Simulation summary

compound, space group, system, method, remark, heat of formation [eV atom⁻¹], expt.
CrNbN2, P-6m2, -, MACE-MPA-0 (machine-learned potential), not the ground state, -0.61, -
Hg1 S1 Te4, #59, -, GGA-PBE, doubtful, 0.15, -
polarite (BiPd), -, -, PET-MAD-S 1.6 (machine-learned potential), -, -0.26, -
Al2 Ga1 N4 Y1, #6, -, BLYP, -, -1.31, -
Se1 Sn1, #221, -, PET-OMAD-S (machine-learned potential), -, -0.23, Se1 Sn1 (SOL-B): formation enthalpy = -22.6 kcal/mol (298 K)
cubic BaSnO3, #221, -, GGA-PBEsol, -, -2.31, -
α-TeO2, #92, -, PBE+D3(BJ), doubtful: it includes the strain energy of another functional's geometry, -1.10, formation enthalpy = -322.6 kJ/mol (298 K)
Cd1 Pb1 S2, #59, -, DFT-LDA, -, -0.67, -
Br1 Cs1 I2 Pb1, #47, initial symmetry P21/m, PET-OMAD-S (machine-learned potential), -, -1.20, -
O6 Pb1 Sr1 Ti1 Zr1, #6, -, SevenNet-l3i5 (machine-learned potential), -, -2.77, -
Li2 Nb1 O6 V1, #146, -, GGA-PBE, -, -2.42, -
Ir2 P1, #225, -, DFT-LDA, -, -0.42, -